Calculated properties

Within HSE03, the (100) surface of CaAg2GeSi (I4mm) (4.3 Å film) is found to have an electronic density of states near the Fermi level (within about 0.2 eV) of 0.461 states/eV per atom.

The (11-20) surface of CoNiCu3 (R3m) (7.4 Å film) was studied in HISS, where its electronic density of states near the Fermi level (within about 0.2 eV) equals 0.297 states/eV per atom, its spin polarization near the Fermi level equals 3.89 % and its largest local magnetic moment (spin contribution) equals 1.982 Bohr magnetons.

The (110) surface plane of TiNbMoAl (P4mm) (9.2-Å-thick slab) was studied in PBEsol, where its electronic density of states near the Fermi level (within about 0.2 eV) equals 0.868 states/eV per atom.

Lu$_2$Cu$_2$In (P4/mbm) was studied in BEEF-vdW, where its electronic density of states near the Fermi level (within about 0.2 eV) equals 0.725 states/eV per atom.

The (100) surface plane of Sc$_5$SnTe$_5$ (C2/m) (6.1-Å-thick slab) was studied in HSE12s, where its electronic density of states near the Fermi level (within about 0.2 eV) equals 0.318 states/eV per atom.

The (001) surface plane of Sc$_2$SbSe (Pmmn) (20.7-Å-thick slab) was studied in LDA, where its electronic density of states near the Fermi level (within about 0.2 eV) equals 0.540 states/eV per atom.

Within LDA, the (001) surface plane of ZrTiN$_2$ (I4$_1$/amd) (6.6-Å-thick slab) is found to have an electronic density of states near the Fermi level (within about 0.2 eV) of 0.455 states/eV per atom.

The (100) surface plane of β-molybdenum digermanide (I4/mmm) (9.9-Å-thick slab) was studied in r2SCAN+SOC, where its electronic density of states near the Fermi level (within about 0.2 eV) equals 0.566 states/eV per atom.

The (010) surface of Au2Cu (Pnma) (8.0 Å film) was studied in r²SCAN (remark: doubtful), where its electronic density of states near the Fermi level (within about 0.2 eV) equals 0.335 states/eV per atom.

Within HISS, a (100) film of Fe4Pd4Ni5 (about 9 Å thick (on the ordered crystal's own axes), with Co for the outermost Fe) (remark: doubtful: the cells may be in different spin or electronic states, so their differences needn't come from the stated change) is found to have an electronic density of states near the Fermi level (within about 0.2 eV) of 0.155 states/eV per atom and a spin polarization near the Fermi level of -12.39 %.

Fe$_3$Ni (Immm) was studied in PBEsol (remark: doubtful), where its electronic density of states near the Fermi level (within about 0.2 eV) equals 0.987 states/eV per atom.

Within PBEsol, the (11$\bar{2}$0) surface plane of LaScNi$_2$Ga$_2$ (P$\bar{3}$m1) (8.5-Å-thick slab) is found to have an electronic density of states near the Fermi level (within about 0.2 eV) of 0.992 states/eV per atom.

Within PBEsol, the (001) surface plane of YSc$_2$Te$_4$ (C2/m) (6.4-Å-thick slab) is found to have an electronic density of states near the Fermi level (within about 0.2 eV) of 0.639 states/eV per atom.

The (001) surface of RuN2 (Pnnm) (6.7 Å film) was studied in optPBE-vdW, where its electronic density of states near the Fermi level (within about 0.2 eV) equals 0.471 states/eV per atom.

The (110) surface plane of LaAuCuGa$_2$ (P4/nmm) (8.7-Å-thick slab) was studied in r²SCAN (remark: doubtful), where its electronic density of states near the Fermi level (within about 0.2 eV) equals 0.464 states/eV per atom.

The (11-20) surface of TiMo2 (P-3m1) (8.8 Å film) was studied in r²SCAN, where its electronic density of states near the Fermi level (within about 0.2 eV) equals 1.058 states/eV per atom.

The (11-20) surface of Ta2MoN3 (P-6m2) (5.8 Å film) was studied in HSE06, where its electronic density of states near the Fermi level (within about 0.2 eV) equals 0.437 states/eV per atom.

Within r²SCAN, the (11$\bar{2}$0) surface plane of Ta$_4$C$_2$SbAs (P$\bar{6}$m2) (8.3-Å-thick slab) is found to have an electronic density of states near the Fermi level (within about 0.2 eV) of 0.535 states/eV per atom.

Within HSE06, RbCuF3 (I4/mcm) is found to have an electronic density of states near the Fermi level (within about 0.2 eV) of 0.162 states/eV per atom.

A thin (0001)-oriented layer of Mg$_6$Ir$_2$Rh (slab thickness of about 8 Å, indexed in the ordered cell, Mg atoms nearest the surface replaced with Ag) was studied in PBEsol, where its electronic density of states near the Fermi level (within about 0.2 eV) equals 0.576 states/eV per atom.

Ce$_2$O$_2$S (P$\bar{3}$m1) was studied in PBEsol+SOC, where its electronic density of states near the Fermi level (within about 0.2 eV) equals 2.099 states/eV per atom, its largest local magnetic moment (spin contribution) equals 0.803 Bohr magnetons and its magnitude of the largest atomic orbital magnetic moment equals 0.662 Bohr magnetons.

Mg$_2$PdSn$_2$ (I4$_1$/amd) was studied in r2SCAN+D3(BJ)-ATM, where its electronic density of states near the Fermi level (within about 0.2 eV) equals 0.194 states/eV per atom.

Within BLYP, a thin (001)-oriented layer of LaIrGe$_2$ (thickness ~9 Å, Ni replacing the outermost Ir atoms) is found to have an electronic density of states near the Fermi level (within about 0.2 eV) of 0.538 states/eV per atom.

Ta$_3$NbC$_2$N$_2$ (P$\bar{6}$m2) was studied in r²SCAN, where its electronic density of states near the Fermi level (within about 0.2 eV) equals 0.504 states/eV per atom.